Calculated properties

1. Cr₈MgGa (P1̄): SCAN (remark: doubtful: it includes the strain energy of another functional's geometry) energy of mixing from Cr4Mg and Cr4Ga in the I4/m structure -6.313 meV/atom